First-principles data

| Compound | Case | Method | Remark | Result |
|---|---|---|---|---|
| one HCl molecule on free-standing graphene with a 16-atom hole (four rings, fused as in pyrene) whose 10 rim atoms are replaced by O | physisorbed configuration | r²SCAN+rVV10 | - | COM distance from the sheet midplane 0.08 angstrom; in-plane distance from the molecule's centre of mass to the defect centre 0.54 angstrom; acute angle between the line from the molecule's Cl to its H and the sheet's normal 89 degrees; q_Bader(molecule) -0.01 e; minimum H(molecule)–O(membrane) separation 2.24 angstrom; H-Cl bond length in the molecule 1.282 angstrom |
| one N2 molecule on suspended monolayer 1H-MoS2 with a vacancy of one Mo atom and all six S atoms bonded to it | activated complex for permeation | r²SCAN+rVV10 | the gas bonds to the opening on its way, and may stay there; the molecule can also react with the sheet | COM distance from the sheet midplane 2.85 angstrom; in-plane distance from the molecule's centre of mass to the defect centre 1.28 angstrom; acute angle between the molecule's axis and the sheet's normal 24 deg; q_Bader(molecule) -0.06 e; minimum N(molecule)–Mo(membrane) separation 2.83 angstrom; intramolecular N-N bond length 1.101 angstrom |